With DD-PBE0 on HSE06 geometries, we obtain for the V_{O}–Y_{Hf} pair in o-HfO2 [Pca2_1] (charge 0, spin 1/2, on the O site with 3 Hf at a mean 2.10 Å, about C1 symmetry, nucleus: Hf with 7 O at 2.04 to 2.26 Å, 3.51 Å from the atom with the most spin) (remark: hardly checked against measurements for such a metal; the electron may be partly the host's own; the orbital term is left out, and may be large; the isotropic part lacks core polarization) an isotropic hyperfine coupling constant of ¹⁷⁷Hf of 20.2 MHz and a ¹⁷⁷Hf dipolar HFC A_dip (A∥ = A_iso + 2A_dip) of 0.59 MHz.